Simulation summary

Sc2CaCO2 (I4/mmm, No. 139), neutral missing C atom, 30-atom simulation cell, with respect to the elemental phases by DFT (PBE) => formation enthalpy 1.4 eV
Ca2Al3As3 (P4mm), neutral Al vacancy (10-fold site), 32-atom cell by DFT (PBE) => density of electronic states g(E) within roughly 0.4 eV on either side of the Fermi level 0.294 states/eV per atom
InPd2Sb(100) (Pmn2_1, No. 31), 7.9 Å slab by r2SCAN meta-GGA => density of electronic states g(E) within roughly 0.2 eV on either side of the Fermi level 0.357 states/eV per atom
NbN (niobium mononitride), (10-10) film, roughly 10 Å in thickness, outermost Nb sites occupied by Ta by DFT-LDA => density of electronic states g(E) within roughly 0.2 eV on either side of the Fermi level 0.472 states/eV per atom
ordered InAs0.2Sb0.8 (I-4m2, No. 119) by DFT (PBE) => B0 38 GPa
ordered In0.25Ga0.25Al0.5N (P-42m, No. 111), neutral missing In atom, supercell size: 32 atoms by PBE+D3(BJ) => total magnetic moment per cell 3 μB, largest atomic spin magnetic moment 0.464 μB
Ba2OS (R-3m) by optB86b-vdW => theoretical direct band gap 2.085 eV
Ba2ZnTeO6 (I4/mmm), Rb substituting for Ba, 1 in 6 by PET-OMat-S (machine-learned potential) => ΔE_sub 4.5 eV
InGa3AlPAs4 (Cm) by DFT (PBEsol) => hole conductivity effective mass (directional harmonic mean) 0.309 m₀, enthalpy of mixing ΔH_mix from the Imm2 end members Ga4AlPAs4 and In4AlPAs4 8.237 meV atom⁻¹
SnSSe(110) (I4_1md, No. 109), 10.6 Å slab by DFT-LDA => CBM depth below vacuum 5.5 eV
SrPd3O4 (Pm-3n), N substituting for O, 1 in 16 by r2SCAN meta-GGA => density of electronic states g(E) within roughly 0.4 eV on either side of the Fermi level 0.284 states/eV per atom
cubic barium fluoride, neutral Li interstitial defect, supercell size: 24 atoms by PBEsol+D3 (remark: doubtful) => total magnetic moment per cell 0.001 μB, largest atomic spin magnetic moment 0.000 μB
ZnI2 (P42/nmc), sheet, 1 layer by r2SCAN+D3(BJ) => theoretical direct band gap 3.444 eV; vs expt.: bulk ZnI2 (I41/acd): band gap = 4.75 eV
ordered Hf0.5Zr0.5S2 (C2/m, No. 12) by r2SCAN+D3(BJ) => theoretical band-gap energy 1.2 eV
W3Ni (Pm-3m), (111) surface, 4.5 Å film by DFT (PBE) => density of electronic states g(E) within roughly 0.2 eV on either side of the Fermi level 1.118 states/eV per atom
CdIn2S4 (cadmium indium sulfide) (Ama2, No. 40) by r2SCAN+D3(BJ) (remark: doubtful: it includes the strain energy of another functional's geometry) => ΔEf -0.8 eV/atom